r2SCAN gives IrO2 (P42/mnm, No. 136) (rutile-type, [110] uniaxial tension, all other stress components relaxed) a distance between the Ir-O neighbours that the load stretches most (at 12.5% tensile strain) of 2.193 Å.
HISS predicts that a Si dangling bond (backed by three O) near the interface of SiO2 on Si0.5Ge0.5(001) strained to Si (3.6 Å into the amorphous SiO2 from interface 2, total charge 0, reaction: Si-F + H2O → Si-OH + HF) (remark: one path at one site in one model; not checked against measurements) has a forward barrier of 1.40 eV.
r²SCAN-D4//ωB97X-D3(BJ) predicts that the gas-phase addition WOF4 + H2S → W(OH)(SH)F4 (remark: not checked against measurements) has a reaction enthalpy at 298 K of 16.1 kJ/mol.
r2SCAN predicts that the 12 Zn atoms in amorphous In-Ga-Zn oxide (In:Ga:Zn = 1:4:1) (defect-free, quenched sample 5) (remark: such values missed their lab check; a learned potential made the glass) has a mean size of the quadrupole coupling C_Q of ⁶⁷Zn (over all) of 23.6 MHz, a mean size of the quadrupole coupling C_Q of ⁶⁷Zn (over the 7 bonded to 4 O) of 26.2 MHz and a mean size of the quadrupole coupling C_Q of ⁶⁷Zn (over the 5 bonded to 5 O) of 19.9 MHz.
optB88-vdW//rev-vdW-DF2 gives the reaction Rh(MeCp)(chd)* → Rh(cyclo[CH2CHCHCHCHCH])(MeCp)* + H* on Rh(211) precovered with 7.9 O per nm² (1.78 nm² cell, chd: 1,3-cyclohexadiene) (remark: the same calculation in rev-vdW-DF2 missed its lab check on clean surfaces' barriers; the layer rearranges into a higher form than its reference, and a lower one may exist; an adsorbate's ring lies on the surface, and has nearly left its metal; the surface itself rearranges) an activation barrier from the adsorbed reactant of 1.05 eV.
TASK gives interstitial oxygen near the interfaces of SiO2 on the polar basal faces of 4H-SiC (interface 1 of SiO2 on Si-face 4H-SiC (0001), 7.2 Å into the 4H-SiC, coordinated by 1 C and 2 Si in charge state +2 and by 4 Si in charge state -2) (remark: one site in one model; shallow levels aren't counted) a stable charge with the Fermi level at the VBM of 4H-SiC of 0.00 e and a stable charge with the Fermi level at the CBM of 4H-SiC of -2 e.
LAK on r²SCAN geometries gives C-substituted AlSb (F-43m, Sb-site dopant fraction 6.25%, dopant concentration 1.1×10²¹ cm⁻³) (ordered doping with neutral centers, lattice parameters constrained to undoped r2SCAN+rVV10 values, excluding spin-orbit coupling) (remark: not checked against measurements) a shift on doping of the lowest level into which the conduction band edge splits of -0.001 eV, a spectral weight of the lowest level into which the conduction band edge splits of 78 %, a shift on doping of the second-lowest level into which the conduction band edge splits of 0.146 eV and a spectral weight of the second-lowest level into which the conduction band edge splits of 9 %.
r2SCAN predicts that a Zn atom (bonded to 4 O; to 5 O without the defect; 2.99 Å from the defect) at an O vacancy holding one H (charge +1; as H on metal; the missing O was bonded to 2 In and 2 Zn; nearest metals Zn at 2.0 Å, In at 2.3 Å, In at 2.3 Å, Zn at 3.0 Å and Zn at 3.1 Å) in a-InGaZnO (In:Ga:Zn = 2:1:3) (remark: not checked against measurements; a learned potential made the glass; without the cell's charged background, about 0.2 eV higher per unit of positive charge; with the core hole its sign may differ) has an initial-state Zn 1s binding-energy shift (relative to its element's mean in the defect-free film) of 0.46 eV and an initial-state Zn 1s binding-energy shift (relative to the same atom without the defect) of 0.45 eV.
r2SCAN gives substitutional Co on the Zr site at the coherent (111) twin boundary with the mirror plane on the cation layer in NZr (Fm-3m, No. 225) a Bader charge of Co (on the site nearest the fault plane) of 0.46 e, a distance from Co to its nearest atom (on the site nearest the fault plane) of 2.03 Å, a Bader charge of Co (far from the fault) of 0.82 e, a distance from Co to its nearest atom (far from the fault) of 2.301 Å and a relaxation volume (far from the fault) of -3.4 Å³.
PBEsol ΔSCF on HSE06 geometries gives an O atom (bonded to 2 Ga at 1.85 to 1.86 Å and 1 In at 2.20 Å; 2.5 Å from the defect's centre; 2.4 Å into the amorphous InGaZnO4 from the interface) at an O vacancy with 2 N in place of 2 O beside it (charge +2; 1.1 Å into the amorphous InGaZnO4 from the interface) in a stack of amorphous SiO2 on amorphous InGaZnO4 (remark: atoms' shifts narrowly missed their lab check; one small model of the interface; includes a wider rearrangement of the stack; an unsure alignment) a core-level O 1s binding-energy shift (relative to the mean line inside the amorphous InGaZnO4 without the defect) of 0.76 eV, an initial-state part of the O 1s shift (relative to the mean line inside the amorphous InGaZnO4 without the defect) of 0.50 eV and a final-state (screening) part of the O 1s shift (relative to the mean line inside the amorphous InGaZnO4 without the defect) of 0.26 eV.
ωB97M-V//r²SCAN+rVV10 gives the reaction Hf(PEt3)* + PEt3(g) → Hf(PEt3)2* at a top Hf atom (originally bonded to 6 F; already out on the surface, 6.3 Å from its lattice site) on fluorinated monoclinic HfO2(-111), with 18.3 F per nm² (in a rebuilt form of the surface, 1.31 nm² cell) (remark: not checked against measurements; crowded by its periodic images; the surface has many rebuilt forms, and lower ones may exist; the surface is metastable, as it has a lower form) a reaction energy of the ligand's uptake of -1.59 eV.
PBEsol on r²SCAN geometries gives vacancy-mediated migration of manganese in Al3Nb (I4/mmm, No. 139) (Al-substitutional, in a pair with V_Al, rich limits at Δμ_i = 0 or zero vacancy formation energy, whichever is reached first, without other compounds) (remark: the same calculation in r2SCAN missed its lab check; diffusion in real samples may be far faster) an activation energy of diffusion with equilibrium vacancies (Nb-rich) of 3.03 eV and an activation energy of diffusion with equilibrium vacancies (Al-rich) of 3.60 eV.
ωB97M-V//ωB97X-D3(BJ) predicts that the gas-phase proton-transfer reaction Al(CH3)2Cl + HBr → Al(CH3)2Br + HCl (remark: this method missed its lab check on activation energies; the saddle lies below the separated products) has an activation enthalpy at 298 K (from separated reactants, singlet path) of -10.6 kJ/mol.
r²SCAN+rVV10 gives an O atom (in C6H17HfN2O; bonded to H and Hf, and to Zr of the surface) of the adsorbed product of the step O-Hf(NEtMe)3* + H2O → O-Hf(NEtMe)2(OH)* + HNEtMe (earlier: Hf(NEtMe)4 binds at O-H and loses NEtMe as HNEtMe) on hydroxylated (001) surface of monoclinic ZrO2 with 7.5 bridging OH groups per nm² (surface concentration Γ = 0.93 nm⁻²) (remark: the product may have lower forms) a bond length O-H of 0.96 Å, a bond length O-Hf of 2.09 Å, a bond length O-Zr (to the surface) of 2.30 Å and a height above the adsorbate-free surface's top heavy atom of 0.9 Å.
r2SCAN predicts that an O atom (bonded to 1 In and 2 Ga; 1.81 Å from the defect) at an O vacancy holding two H (charge +2; as one H on metal and a hydroxyl; the missing O was bonded to 1 In and 2 Ga; nearest metals Ga at 1.8 Å, Ga at 1.9 Å, In at 2.3 Å, Ga at 3.1 Å and Ga at 3.3 Å) in a-InGaO (In:Ga = 1:5) (remark: such values missed their lab check; a learned potential made the glass) has a quadrupole coupling C_Q of ¹⁷O of -4.75 MHz and a field-gradient asymmetry η of 0.48.
ωB97M-V//r²SCAN+rVV10 predicts that the reaction Ga(C2H5)* + F* + C2H6(g) → Ga(C2H5)2* + HF(g) at a top Ga atom (originally bonded to 5 F) on GaF3(01-12) at its fivefold site (2.01 nm² cell) (remark: not checked against measurements; a state may be metastable) has a reaction energy of the ligand's uptake of 2.15 eV.
r2SCAN predicts that substitutional O on the P site at the P core of a Lomer dislocation in GaP (F-43m, No. 216) (Burgers vector 1/2⟨110⟩, line along ⟨110⟩, glide plane (001), core structure: 5/7 ring, one defect per 15.4 Å of line) (remark: not checked against measurements; includes the potential of a charged line, which depends on the cell; the crystal between the cell's cores is strongly sheared) has a transition level above the bulk valence band (+1/-1, at the core) of 0.75 eV.
harmonic transition-state theory on rev-vdW-DF2 gives the bond-breaking step CH3CH(CH3)OH* → CH3CH(CH3)O* + hydrogen adatom on molybdenum (110) with a preadsorbed C6H6 density of 1.7 nm⁻² (slab cell with a surface area of 1.75 nm²) (remark: this method missed its lab check on clean surfaces' barriers; any barrier to entering the layer is left out; may be too fast, as any rise to the separated fragments isn't counted) a log10 of the reaction probability per collision from the gas (300 °C, if the layer doesn't block it) of 0.0.
HSE06 predicts that an O atom (bonded to 2 Hf at 1.94 to 1.96 Å with an angle of 136°; 2.5 Å from the defect's centre; 7.0 Å into the amorphous HfO2 from the other interface) at an O vacancy (charge +2; 6.6 Å into the amorphous HfO2 from the interface) in a stack of HfO2 on Si(001) (remark: one small model of the interface) has an intrinsic-atomic-orbital (IAO) charge of O (ground state) of -0.73 e.
r²SCAN ΔSCF on r²SCAN+rVV10 geometries gives a surface N atom (bonded to H and 3 Ga; level with the adsorbate-free surface's top heavy atom) beside the adsorbed product of the step H2 → H* + H* (H2 dissociates at a bond to H) on clean GaN(10-10) surface (surface concentration Γ = 1.01 nm⁻²) (remark: its lab check passed, but had no case like this; the product may have lower forms) a core-level N 1s binding energy (from the vacuum level of the adsorbate-free surface, calibrated to one measured line) of 402.67 eV, a core-level N 1s binding-energy shift (relative to the substrate's own line) of 0.88 eV, an initial-state part of the N 1s shift (relative to the substrate's own line) of 0.12 eV and a final-state (screening) part of the N 1s shift (relative to the substrate's own line) of 0.76 eV.
harmonic transition-state theory on r²SCAN+rVV10//rev-vdW-DF2 predicts that the reaction Ir(C2H4)2(acac)* → Ir(C2H4)(acac)* + C2H4* on Ir(211) precovered with 4.4 Al per nm² (1.82 nm² cell, acac: acetylacetonate) (remark: the same calculation in rev-vdW-DF2 missed its lab check on clean surfaces' barriers; DFT didn't follow the whole path; may be too fast, as any rise to the separated fragments isn't counted) has a log10 of the reaction probability per collision from the gas (300 °C) of 0.0.
r2SCAN gives an O atom (bonded to 4 In; 3.46 Å from the defect) at an O vacancy holding two H (charge +2; as one H on metal and a hydroxyl; the missing O was bonded to 2 In and 1 Zn; nearest metals Zn at 1.8 Å, In at 2.2 Å, In at 2.5 Å, In at 3.4 Å and In at 3.4 Å) in a-InZnO (In:Zn = 5:1) (remark: such values missed their lab check; a learned potential made the glass) a quadrupole coupling C_Q of ¹⁷O of -1.61 MHz and a field-gradient asymmetry η of 0.70.
r2SCAN gives polar orthorhombic (Pca21) HfO2 with Be on 3.12% of the cation sites and compensating vacancies on 1.56% of the O sites ((001) film at +2% biaxial strain, one quasi-random Hf31BeO63 cell, uniform polarization reversal with oxygen crossing the cation planes, through Pbcm) (remark: the same calculation in r2SCAN+rVV10 missed its lab check; real films switch at far lower fields) an intrinsic coercive field from the path's steepest slope (forward) of 26.3 MV/cm and an intrinsic coercive field from the path's steepest slope (backward) of 16.7 MV/cm.
harmonic transition-state theory on optB88-vdW//rev-vdW-DF2 predicts that SiCl2* → SiCl* + Cl* on N-precovered, Si-terminated Mo3Si(110) (14.8 N/nm²) (slab cell with a surface area of 1.35 nm²) (remark: the same calculation in rev-vdW-DF2 missed its lab check on clean surfaces' barriers; the layer has a lower arrangement that the search missed; the surface itself rearranges; may include a further rebuilding of the surface; any barrier to entering the layer is left out) has a log10 of the reaction probability per collision from the gas (300 °C, if the layer doesn't block it) of 0.0.